First-principles data

Au2CdY (Fm-3m, #225)
functional: r2SCAN meta-GGA
volume per atom: 20.8 Å3/atom

Ca3Ti2N6 (C2/m)
functional: r2SCAN meta-GGA
volume per atom: 13.7 Å3/atom